Simulation summary

Q: What does r2SCAN+U give for Ba5Mo4O16(AsO4) (P-1)?
A: The shear modulus is 25 GPa and the E is 65 GPa.

Q: What does r2SCAN give for KCr$_{4}$S$_{8}$ (R-3m, rhombohedral)?
A: The shear modulus is 13 GPa and the E is 34 GPa.

Q: What does r2SCAN give for ordered AcGa$_{0.5}$Al$_{0.5}$O$_{3}$ (Fm-3m, cubic)?
A: The shear modulus is 123 GPa and the E is 305 GPa.

Q: What does r2SCAN give for KTaN$_{2}$ (R3, rhombohedral)?
A: The shear modulus is 21 GPa and the E is 51 GPa.

Task: estimate the r2SCAN result for BaThS$_{3}$ (Cmcm, orthorhombic).
Answer: shear modulus 25 GPa and E 66 GPa

Q: What does r2SCAN give for Be2BPN4 (Pc)?
A: The shear modulus is 236 GPa and the E is 547 GPa.

Q: What does r2SCAN+D4 give for Nb2CI2 (P-3m1)?
A: The shear modulus is 27 GPa and the E is 68 GPa.

Q: What does r2SCAN+U+rVV10 give for Co$_{4}$(TeO$_{6}$)(TeO$_{3}$)$_{2}$ (P-1, triclinic)?
A: The shear modulus is 37 GPa and the E is 93 GPa.